Calculated properties

Ge(110) with a single hydrogen atom chemisorbed on each first-layer germanium atom, etch step (*Ge)(*GeH)2Ge• + BCl3(g) → (*Ge)(*GeH)2GeCl + BCl2(g) (the dangling bond taking Cl from BCl3), 1.36 nm² cell by transition-state theory on rev-vdW-DF2//r2SCAN+rVV10 (remark: r2SCAN+rVV10 missed its lab check on barriers; semilocal DFT tends to lower or remove radicals' barriers; the products lie above the transition state) -> decadic logarithm of the barrier-crossing frequency per vacant site in s⁻¹ from the gas at 1 Torr and 25 °C -16.3, decadic logarithm of the barrier-crossing frequency per vacant site in s⁻¹ from the gas at 1 Torr and 250 °C -8.3, decadic logarithm of the barrier-crossing frequency per vacant site in s⁻¹ from the gas at 1 Torr and 600 °C -3.8, log base 10 of the per-second reaction rate constant of the adsorbed species at 25 °C -10.2, log base 10 of the per-second reaction rate constant of the adsorbed species at 250 °C -0.3, log base 10 of the per-second reaction rate constant of the adsorbed species at 600 °C 5.0
Si(100)-(2×1), with one H on each dimer atom, etch step (*Si)2(*SiH)Si• + BCl3(g) → (*Si)2(*SiH)SiCl + BCl2(g) (the dangling bond taking Cl from BCl3), 1.18 nm² cell by transition-state theory on HSE06-D3(BJ)//r2SCAN+rVV10 (remark: this method missed its lab check on barriers; semilocal DFT tends to lower or remove radicals' barriers; the products lie above the transition state) -> decadic logarithm of the barrier-crossing frequency per vacant site in s⁻¹ from the gas at 1 Torr and 25 °C -9.1, decadic logarithm of the barrier-crossing frequency per vacant site in s⁻¹ from the gas at 1 Torr and 250 °C -4.2, decadic logarithm of the barrier-crossing frequency per vacant site in s⁻¹ from the gas at 1 Torr and 600 °C -1.3, log base 10 of the per-second reaction rate constant of the adsorbed species at 25 °C -7.2, log base 10 of the per-second reaction rate constant of the adsorbed species at 250 °C 1.6, log base 10 of the per-second reaction rate constant of the adsorbed species at 600 °C 6.3
(101) surface of α-cristobalite SiO2 with 4.9 Q³ silanols per nm², reaction O-AlEt(OH)* + H2O → O-Al(OH)2* + C2H6 (co-reactant's ligand exchange; following O-H* + AlEt3 → O-AlEt2* + C2H6 and then O-AlEt2* + H2O → O-AlEt(OH)* + C2H6; the grafted Al is bonded to one O and one OH of the surface), 1.63 nm² cell by transition-state theory on rev-vdW-DF2//r2SCAN+rVV10 (remark: r2SCAN+rVV10 missed its lab check on barriers) -> log10 of the number of barrier crossings per second per free site from the gas at 1 Torr and 200 °C -0.8, log10 of the number of barrier crossings per second per free site from the gas at 1 Torr and 300 °C -0.4, log10 of the number of barrier crossings per second per free site from the gas at 1 Torr and 400 °C 0.0, base-10 log of the elementary-step rate constant, in s⁻¹, from the adsorbed initial state at 100 °C -3.2, base-10 log of the elementary-step rate constant, in s⁻¹, from the adsorbed initial state at 200 °C 0.2, base-10 log of the elementary-step rate constant, in s⁻¹, from the adsorbed initial state at 300 °C 2.3